Task: estimate the r²SCAN+rVV10 result for MoO2Cl2 adsorbed on a full inhibitor layer of butyl(dimethylamino)dimethylsilane (bound by SiMe2(nBu)(NMe2) + H* → SiC6H15* + C2H7N; 2.1 per nm²) on amorphous SiO2 with 4.1×10¹⁴ OH/cm² (lateral cell area: 1.45 nm²) (remark: not checked against measurements; one patch of a glass that a learned potential made; the slab has a lower form).
Answer: molecular adsorption energy, E(surface + molecule) − E(surface) − E(molecule) -0.53 eV

Task: estimate the HSE06 on r²SCAN geometries result for a Zn atom (bonded to 4 O and 1 H; to 4 O without the defect; 1.79 Å from the defect) at interstitial H (charge -1; as H on metal; nearest metals Zn at 1.7 Å, Zn at 1.8 Å, In at 2.2 Å, Zn at 2.5 Å and In at 3.2 Å) in amorphous InGaZnO4 (remark: such values missed their lab check; a learned potential made the glass; usually not the lowest form at this charge).
Answer: C_Q (e²qQ/h) of ⁶⁷Zn 12.4 MHz

Task: estimate the PBEsol ΔSCF on HSE06 geometries result for an O atom (bonded to 2 Zn at 1.94 to 2.00 Å and 2 In at 2.21 to 2.25 Å; 1.4 Å into the amorphous InGaZn4O7 from the interface) in a stack of amorphous Al2O3 on amorphous InGaZn4O7 (remark: atoms' shifts narrowly missed their lab check; one small model of the interface).
Answer: ΔBE(O 1s) vs. the amorphous InGaZn4O7 interior mean 0.24 eV, initial-state shift ΔEB of the O 1s level relative to its mean in the interior of the amorphous InGaZn4O7 0.21 eV and core-hole screening contribution to the O 1s shift with respect to the average line in the interior of the amorphous InGaZn4O7 0.03 eV

Task: estimate the r²SCAN-D4/SMD//B3LYP-D4 with no outer waters and a literature proton hydration energy result for the aqueous equilibrium [TaF(OH)5]⁻ ⇌ [TaOF(OH)4]²⁻ + H⁺ (remark: the same calculation in ωB97M-V/SMD missed its lab check; the method's mean absolute error on like measurements is 4.0 log units).
Answer: pK_a at 25 °C 13.3

Task: estimate the PBEsol on r²SCAN geometries result for an interstitial Rh impurity in hydrogenated silicon nitride dielectric (amorphous SiN:H, [H] = 20 at.%) (charge +3, Fermi level at the gap centre, ⟨lowest-energy site⟩ averaged over the simulation cells) (remark: not checked against measurements; the glass is a bond-switching model; the glass settled further in some cells; the guest binds to a flaw of the glass in some cells).
Answer: solution energy referenced to bulk Rh 5.89 eV and solution energy relative to a free Rh atom -0.79 eV

Task: estimate the r²SCAN+rVV10//rev-vdW-DF2 result for the (10-12) surface of VSi2 [P6222] (outer planes as cut: VSi/V/VSi/Si at depths of 0.0/0.4/0.8/1.2 Å) (remark: not checked against measurements).
Answer: WF 4.19 eV
Experiment gives VSi2 (P6222) a work function of 3.2 eV (298 K).

Task: estimate the CCSD(T)//ωB97X-D3(BJ) result for gaseous Mo(NtBu)H (name: (tert-butylimido)hydridomolybdenum) (remark: not checked against measurements; spin-contaminated).
Answer: ionisation energy (vertical) 7.49 eV and vertical electron affinity 0.84 eV

Q: What does DD-PBE0 on HSE06 geometries give for a carbon atom occupying an oxygen lattice site (C_O) in ferroelectric orthorhombic hafnium(IV) oxide (charge +3, spin 1/2, on the O site with 4 Hf at a mean 2.18 Å, about C1 symmetry, nucleus: Hf with 7 O at 2.03 to 2.28 Å, 4.77 Å from the atom with the most spin) (remark: the electron may be partly the host's own; the isotropic part lacks core polarization)?
A: The ¹⁷⁷Hf Fermi contact hyperfine interaction is 12.3 MHz and the axial part (A∥ − A_iso)/2 of the ¹⁷⁷Hf hyperfine tensor is 0.67 MHz.

Q: What does B2GP-PLYP-D3(BJ)//ωB97X-D3(BJ) give for gaseous ZrFCl3 (name: trichlorofluorozirconium) (remark: not checked against measurements)?
A: The adiabatic ionization energy (AIE) is 11.36 eV, the vertical electron affinity is 0.60 eV, the electron affinity E(optimized neutral) − E(optimized anion) is 1.33 eV and the negative-ion vertical detachment energy is 2.13 eV.

Task: estimate the LDA result for polar orthorhombic (Pca21) Hf0.5Zr0.5O2 with Ca on 3.12% of the cation sites and compensating vacancies on 1.56% of the O sites ((111) film at 0% biaxial strain, one quasi-random Zr16Hf15CaO63 cell, uniform polarization reversal with oxygen crossing the cation planes, through Pbcm) (remark: not checked against measurements).
Answer: ΔEsw (switching barrier) 153.1 meV per formula unit, reaction energy of polarization switching, E_final − E_initial, without dopant rearrangement 0.5 meV per formula unit and half the switched polarization along c 65.8 μC cm⁻²

Task: estimate the r²SCAN + harmonic transition-state theory result for interstitial fluorine (F_i) diffusion in TiAl3 (titanium trialuminide) [I4/mmm, #139] (direction of highest diffusivity, in the (001) plane, exposed to F2 at 1 bar, treated as a dilute solid solution with no compound precipitation) (remark: not checked against measurements; beyond the dilute limit, so only a formal value).
Answer: log10 permeability in atoms/(m·s) at 100 °C 34.7, log10 permeability in atoms/(m·s) at 400 °C 27.2 and log10 permeability in atoms/(m·s) at 800 °C 23.8

Task: estimate the CCSD(T)//ωB97X-D3(BJ) result for the gas-phase dissociative electron attachment e⁻ + OsO2F2 → OsO2F + F⁻ (remark: not checked against measurements; some of this molecule's thresholds have a large triples correction).
Answer: 0 K thermochemical limit for the reaction 0.01 eV

Q: What does ωB97M-V/SMD//B3LYP-D4 give for the aqueous cleavage of the Si-N bond of Si(NHSiH3)(OSiH3)(OH)-NHSiH3 (a cluster model of silicon oxynitride) by HF2⁻ (3 further explicit waters, etchant at 1 mol/L, associative path) (remark: this method missed its lab check; ωB97M-V's Si-N barriers are far below those from measured etch rates)?
A: The gas-phase electronic component of the free-energy barrier at 25 °C is -103.3 kJ mol⁻¹, the continuum solvation component of the Gibbs free energy barrier at 25 °C is 72.7 kJ mol⁻¹, the ΔZPE‡ at 25 °C is 15.3 kJ mol⁻¹, the thermal enthalpy correction to ΔG‡ (excluding ZPE) at 25 °C is -1.9 kJ mol⁻¹ and the ΔG‡ − ΔH‡ at 25 °C (entropic term, −TΔS‡) is 60.2 kJ mol⁻¹.

Task: estimate the r²SCAN+rVV10 on rev-vdW-DF2 geometries result for an ordered monolayer of the phosphonic acid C8H19O3P (R-PO(OH)2 → RPO3H* + ½ H2, R = octyl) on adsorbate-free Cu(111) surface (packing density 5.21 molecules/nm², 2 per supercell) (remark: not checked against measurements).
Answer: energy change per molecule on reaction of the gas with the uncoated surface (negative if energy is released) -2.19 eV and work function of the bare surface 4.95 eV

Task: estimate the RPBE result for a tungsten atom occupying a titanium lattice site (W_Ti) in TiSi2 (titanium disilicide) [Cmcm, #63] (remark: not checked against measurements).
Answer: formation energy above that of the most favorable W site, at the Ti-rich extreme where the formation energy of a native defect falls to zero 0.27 eV, formation energy above that of the most favorable W site, at the Si-rich extreme where the formation energy of a native defect falls to zero 0.00 eV and E_f − E_f,min for W sites at mid-range chemical potentials 0.00 eV

Q: What does rev-vdW-DF2 give for the dissociation step *CHCHO → *HCO + *CH on the (0001) facet of Ru?
A: The C–C distance at the transition state (breaking bond) is 1.79 angstrom, the abs(ν_imag) at the TS, rigid slab is 448 cm⁻¹, the net adsorbate charge at the transition state from Bader analysis is -0.81 e and the E_ZPE(TS) − E_ZPE(IS) is -0.08 eV.